[r2SCAN meta-GGA] Hf2Mo3Ge4 [P21/c]: density of states within about 0.4 eV of the Fermi energy = 0.587 states/eV per atom
[r2SCAN meta-GGA] tetragonal BaSn2Ge2 [I4/mmm]: density of states within about 0.4 eV of the Fermi energy = 0.356 states/eV per atom
[DFT (PBEsol)] TiMo2GaC2 [P63/mmc], neutral Ga-on-C antisite, 48-atom cell: density of states within about 0.4 eV of the Fermi energy = 0.413 states/eV per atom
[BEEF-vdW] cubic V6FeIr [Pm-3]: density of states within about 0.4 eV of the Fermi energy = 0.862 states/eV per atom
[TM] La2AuZnSi2 [P-6m2], neutral Si vacancy (next to 3 Zn), 24-atom cell: density of states within about 0.4 eV of the Fermi energy = 0.758 states/eV per atom
[r2SCAN meta-GGA] Y2AuZn [P4/mmm], neutral Y-on-Zn antisite, 32-atom cell: density of states within about 0.4 eV of the Fermi energy = 0.775 states/eV per atom
[MS-PBEl] cubic ScZr3O [Pm-3m]: density of states within about 0.4 eV of the Fermi energy = 0.951 states/eV per atom
[vdW-DF3-opt2] Cu12Al3Ge [Im-3m]: density of states within about 0.4 eV of the Fermi energy = 0.291 states/eV per atom
[TASK] hexagonal Fr3As [P63/mmc], neutral interstitial H atom, 24 atoms per supercell (remark: doubtful): density of states within about 0.4 eV of the Fermi energy = 1.010 states/eV per atom
[r²SCAN+SOC] Ti6TaIn5 [Cmmm], Sn substituting for In (site 1 of 3), 6.67% Sn: density of states within about 0.4 eV of the Fermi energy = 0.870 states/eV per atom
[DFT-LDA] trigonal Y3SeS2 [P-3m1]: density of states within about 0.4 eV of the Fermi energy = 0.487 states/eV per atom
[mBEEF] hexagonal TiMo3Te8 [P-6m2], neutral Ti self-interstitial, 36 atoms per supercell: density of states within about 0.4 eV of the Fermi energy = 0.249 states/eV per atom
[rMS-RPBEl] AgCu6 [R-3]: density of states within about 0.4 eV of the Fermi energy = 0.299 states/eV per atom
[TASK] orthorhombic Ca3MgCuSe5 [Imm2]: density of states within about 0.4 eV of the Fermi energy = 0.404 states/eV per atom
[r2SCAN meta-GGA] Sc4CoZnGa2 [R-3m], Cd substituting for Zn, 1 in 4: density of states within about 0.4 eV of the Fermi energy = 0.449 states/eV per atom, spin polarization near the Fermi level = 1.21 %, net spin magnetic moment per cell = 2.626 μB, maximum site-projected spin moment = 1.686 μB
[r²SCAN+SOC] orthorhombic TaCoSi [Pnma]: density of states within about 0.4 eV of the Fermi energy = 0.395 states/eV per atom
[r²SCAN+rVV10+SOC] trigonal CoIn8 [P31m], Pb-for-In substitution (next to 9 In), on 1 of 24 sublattice sites: density of states within about 0.4 eV of the Fermi energy = 0.438 states/eV per atom
[r2SCAN meta-GGA] Li2AgScBi2 [Cm] (remark: doubtful: the average over energy may be far from the value at the Fermi level itself, and can even change the other way): density of states within about 0.4 eV of the Fermi energy = 0.228 states/eV per atom
[HSE12s] tetragonal V2TiGa2 [P4/mbm]: density of states within about 0.4 eV of the Fermi energy = 0.657 states/eV per atom
[r2SCAN meta-GGA] hexagonal SrAu2In [P63/mmc]: density of states within about 0.4 eV of the Fermi energy = 0.441 states/eV per atom
[r2SCAN meta-GGA] rhombohedral Pd3Te8 [R-3], Pt-for-Pd substitution, on 1 of 9 sublattice sites: density of states within about 0.4 eV of the Fermi energy = 0.504 states/eV per atom
[HSE06 hybrid DFT] rhombohedral Ni3Cu3S8 [R-3m], Au-for-Cu substitution (6-fold site), on 1 of 6 sublattice sites: density of states within about 0.4 eV of the Fermi energy = 0.476 states/eV per atom
[r2SCAN meta-GGA] orthorhombic molybdenum diarsenide [Cmc21], neutral As vacancy defect (5-fold site), 36 atoms per supercell: density of states within about 0.4 eV of the Fermi energy = 0.466 states/eV per atom
[DFT (PBEsol)] Mo2Ru3Si3Ge2 [P2/m], neutral Ge vacancy, 30-atom cell: density of states within about 0.4 eV of the Fermi energy = 0.562 states/eV per atom
[rVV10] hexagonal TaNbW2S8 [P-6m2], Sb-for-S substitution (site 2 of 4), on 1 of 24 sublattice sites: density of states within about 0.4 eV of the Fermi energy = 0.525 states/eV per atom
[HSE06+D3(BJ)] triclinic Ta2W2S7Te [P1], Nb-for-Ta substitution (4-fold site), on 1 of 4 sublattice sites: density of states within about 0.4 eV of the Fermi energy = 0.337 states/eV per atom
[HISS] Ti4BN2 [Cmcm], S substituting for B, 1 in 6: density of states within about 0.4 eV of the Fermi energy = 0.261 states/eV per atom
[DFT-LDA] tetragonal Pd5CdP [P4/mmm]: density of states within about 0.4 eV of the Fermi energy = 0.439 states/eV per atom
[DFT (PBEsol)] trigonal Mn2Fe5Co [P3m1]: density of states within about 0.4 eV of the Fermi energy = 1.279 states/eV per atom
[r²SCAN+D3(BJ)] monoclinic NbW3S7Se [Cm], Cl-for-S substitution (site 4 of 7), on 1 of 14 sublattice sites: density of states within about 0.4 eV of the Fermi energy = 0.171 states/eV per atom
[vdW-DF2] Mo3Ir [Pm-3n]: density of states within about 0.4 eV of the Fermi energy = 1.135 states/eV per atom
[r2SCAN meta-GGA] HfRhPdSn [F-43m]: density of states within about 0.4 eV of the Fermi energy = 0.540 states/eV per atom